Simulation summary

Compound & System & Theory & Remark & Result \\
\hline
I2 adsorbed on Si-terminated MnP-structured RhSi(011) (b < a < c) precovered with 8.8 Cl nm⁻² & simulation cell of 1.58 nm² in the surface plane & optB88-vdW//rev-vdW-DF2 & the same calculation in rev-vdW-DF2 missed its lab check on clean surfaces & adsorption energy (negative if bound) -0.71 eV \\
Mo(CO)6 on hydroxylated wz-ZnO(0001) with 5.6 nm⁻² bridging OH & molecularly adsorbed at 0.92 per nm² & RPBE-D3//r2SCAN+rVV10 & not checked against measurements; the slab has an unscreened polarization field; a bond of the surface opens & adsorption energy (negative if bound) -1.12 eV \\
CH3NHCCH adsorbed on Al/Cu-terminated θ-CuAl2(101) & - & r2SCAN+rVV10//rev-vdW-DF2 & the same calculation in rev-vdW-DF2 missed its lab check & adsorption energy (negative if bound) -2.88 eV; formation energy (against CH4(g), NH3(g) and H2(g)) 3.69 eV \\
CO2 adsorbed on Si-terminated tetragonal WSi2(112) precovered with 9.6 CO per nm² & 1.24 nm² cell & rev-vdW-DF2 & this method missed its lab check on clean surfaces; the surface itself rearranges; the layer rearranges into a lower form than its reference; an adsorbed state may be short-lived; the layer has a lower arrangement that the search missed; the search may have missed a lower arrangement of the layer; may include a further rebuilding of the surface; the layer is metastable & adsorption energy (negative if bound) 0.62 eV \\